compound & symmetry & theory & result & lab value \\
\hline
Ga-1212 (GaCu$_{2}$YSr$_{2}$O$_{7}$) & - & DFT-HSE06 & computed least direct gap 3.49 eV & - \\
Cu$_{2}$BaH$_{4}$ & No. 9 & DFT-HSE06 & computed least direct gap 2.77 eV; computed band gap with spin-orbit coupling 2.18 eV & - \\
NiV2O6 & C2/c & DFT-HSE06 & computed least direct gap 3.93 eV & - \\
C$_{18}$H$_{8}$Ag$_{3}$N$_{3}$O$_{3}$ & No. 15 & DFT-HSE06 & computed least direct gap 2.98 eV; computed band gap with spin-orbit coupling 2.88 eV & - \\
Li2V2(PO4)3 & P21/c & DFT-HSE06 & computed least direct gap 1.66 eV & - \\
C$_{12}$H$_{19}$NO$_{4}$ & No. 4 & DFT-HSE06 & computed least direct gap 5.43 eV; computed band gap with spin-orbit coupling 5.43 eV & - \\
MnCa$_{2}$O$_{3}$ & No. 139 & DFT-HSE06 & computed least direct gap 4.45 eV & - \\
Mg3MnSe4 & P-43m & r2SCAN+rVV10 & computed least direct gap 2.77 eV & - \\
MgAlF5 & P212121 & DFT-HSE06 & computed least direct gap 9.74 eV; computed band gap with spin-orbit coupling 9.74 eV & - \\
WFr$_{2}$OCl$_{5}$ & No. 107 & DFT-HSE06 & computed least direct gap 2.76 eV & - \\
SnAlCuSe$_{4}$ & No. 82 & DFT-HSE06 & computed least direct gap 1.59 eV; computed band gap with spin-orbit coupling 1.51 eV; computed least direct gap with spin-orbit coupling 1.51 eV & SnAlCuSe4 (tetragonal): band gap = 1.9 eV \\
Cs$_{5}$AsSe$_{4}$F$_{2}$ & No. 38 & r2SCAN+rVV10 & computed least direct gap 1.59 eV & - \\
Os$_{2}$BaO$_{6}$ & No. 162 & DFT-HSE06 & computed least direct gap 2.34 eV & - \\
UAuBaTe$_{3}$ & No. 63 & DFT-HSE06 & computed least direct gap 0.73 eV & - \\
C$_{18}$H$_{14}$N$_{2}$O$_{4}$S & No. 2 & DFT-HSE06 & computed least direct gap 3.98 eV; computed band gap with spin-orbit coupling 3.94 eV & - \\
SnInBiO$_{6}$ & No. 102 & DFT-HSE06 & computed least direct gap 1.32 eV; computed band gap with spin-orbit coupling 1.36 eV; computed least direct gap with spin-orbit coupling 1.36 eV & - \\